Calculated properties

AlInCuCo (P4mm, no. 99) | PBE | D_calc 7.609 g/cc | average nearest-neighbor distance 2.567 angstrom | unit-cell edge length a 3.005 angstrom | cell length c 6.389 angstrom | average distance from the Co site to its 13 nearest neighbors 2.740 angstrom